First-principles data

GeSeS (I2₁2₁2₁) by r2SCAN+rVV10 → calculated smallest direct gap 2.22 eV
SbTe₅ (C2) by r2SCAN+D4 → calculated band-gap energy 0.18 eV
BaSnS2 (P21/c), In on Sn's site by r2SCAN, against HSE06's band edges → donor ionization energy ΔE_D from the conduction band edge 1.70 eV, defect acceptor level above the valence band edge 0.92 eV, distance of the deepest charge transition level from the closer band edge 0.92 eV, E_peak of the acceptor emission 0.75 eV, defect capture barrier E_b (classical) 0.22 eV
Re₃Pt₉B₄ (rhenium platinum boride) (P6̄2m) by r2SCAN meta-GGA → heat of formation -0.10 eV/atom
Ca₃CdZnAs₂Se₂ (R3m) by r2SCAN+rVV10 → heat of formation -1.44 eV/atom
intermetallic Hf₁₅Re₉Ir₈ (F4̄3m) by r2SCAN meta-GGA → G 112 GPa, tensile modulus 288 GPa
Sm2Mg2NiCuBi4 (R3m), (01-18) surface by r2SCAN meta-GGA (remark: on the second side of (01−18), with the saddle 0.56 eV below the gas) → dissociative adsorption barrier of gas-phase H₂ (r2SCAN) 0 eV
NaBa2Sm3Ag2O10 (Amm2) by the study of doping limits (r2SCAN, against HSE06's band edges) → p-type pinning level E_pin − E_VBM 0.95 eV
Ca₂InNb₃O₁₀ (calcium indium niobium oxide) (P2₁/m) by r2SCAN meta-GGA → net magnetization 0.00 Bohr magnetons per atom
KTaO₃ (potassium tantalum oxide) (Pm3̄m) by r2SCAN meta-GGA → G 135 GPa, tensile modulus 334 GPa; vs experiment: shear modulus = 124 GPa, Young's modulus = 316 GPa
Tl3CdCl5 (C2/m) by r2SCAN+rVV10 → average volume per atom 27.8 Å³ per atom
intermetallic Ti₂Ru₂Rh₂Al₃ (I4/mmm), (001) slab, slab: large by r2SCAN meta-GGA → r2SCAN E_ad(H₂O) -0.71 eV, r2SCAN E_ad(NH₃) -1.04 eV, r2SCAN adsorption energy difference (H₂O minus NH₃) 0.33 eV
HfSnS4 (P2/m) by r2SCAN+rVV10 → net magnetization 0.00 Bohr magnetons per atom
MgNi₂O₄ (magnesium nickel oxide) (I4₁/amd) by HSE06 hybrid DFT (remark: the magnetic order is undecided) → max. atomic moment 0.86 μ_B, saturation magnetization 0.34 T, FM stabilisation energy against the most favourable competing order 0.0 meV per magnetic atom
intermetallic ZrWMn (Imma), (121) slab by r2SCAN meta-GGA → work function φ 3.88 eV
Mg2HfTiN4 (P2/m), (111) surface, slab: large by the study of adsorption in HSE06+D4 (starting from r2SCAN+rVV10's structures) → adsorption energy E_ads of CO calculated using HSE06 with the D4 dispersion correction -0.94 eV
Y4Ni17Ru3 (P-62m) by r2SCAN meta-GGA → heat of formation -0.23 eV/atom
Y₇Zr₈N₁₆ (yttrium zirconium nitride) (R3̄m) by DFT (PBEsol) → G 132 GPa, tensile modulus 325 GPa
Ta₁₂V₄AsS₃ (P4mm) by a learned potential, on a structure that the potential relaxed and DFT didn't → volume of the MLFF-optimized structure without DFT optimization 16.69 Å³ per atom, E_f (MLIP energy and geometry, not DFT-relaxed) -0.340 eV/atom, energy relative to competing phases from a machine-learning potential, on a geometry optimized with the potential but not with DFT 108 meV/atom
Ge₂Si₁₇ (R3) by the study of doping limits (r2SCAN, against HSE06's band edges) → p-type pinning level E_pin − E_VBM -1.39 eV, n-type doping limit below the conduction band minimum -1.10 eV
ScAlB₂O₆ (C2/c) by HSE06 hybrid DFT → calculated smallest direct gap 6.44 eV
TaWTe₄ (tantalum tungsten telluride) (Pmn2₁) by r2SCAN+rVV10 → calculated band-gap energy 0.00 eV
ScAlO3 (R3c) by DFT-LDA → calculated band-gap energy 4.75 eV
GaMoO₃ (gallium molybdenum oxide) (R3̄) by r2SCAN+U → saturation magnetization 0.00 T, FM stabilisation energy against the most favourable competing order -314 meV per magnetic atom